DFT results

crystal & space group & method & remark & spin contribution to the Dy magnetic moment [Bohr magnetons] & experimental value \\
\hline
hcp Dy & P63/mmc & revPBE & 4f moments left out & 0.00 & ordered moment 10 μB (hcp, for Dy, approximate) \\